Computed values

Compound	System	Functional	Remark	Result
Mo((CH<sub>3</sub>)<sub>3</sub>CN)2Cl<sub>2</sub>(ads) → Mo((CH<sub>3</sub>)<sub>3</sub>CN)Cl<sub>2</sub>(ads) + (CH<sub>3</sub>)<sub>3</sub>CN(ads) on the Mo(110) surface precovered with 6.8 Cl atoms per nm²	surface cell area 1.75 nm²	r²SCAN+rVV10//rev-vdW-DF2	the same calculation in rev-vdW-DF2 missed its lab check on clean surfaces' barriers	E<sub>TS</sub> relative to the gas-phase reactant -1.63 eV; transition-state destabilization relative to the clean surface, both energies referenced to the gas (positive = less stable) 4.03 eV
reaction Ru(EtCp)(dmpd)* → Ru(CH3C(CH2)CHC(CH2)CH2)(EtCp)* + H* on Ru(10-15) precovered with 5.9 NH per nm²	1.69 nm² cell, dmpd: 2,4-dimethylpentadienyl	rev-vdW-DF2	this method missed its lab check on clean surfaces' barriers; the barrier may be far too high, as the path may not begin at the reactant's lowest pose; the layer rearranges into a higher form than its reference, and a lower one may exist; the search may have missed a lower arrangement of the layer	E<sub>TS</sub> relative to the gas-phase reactant -0.68 eV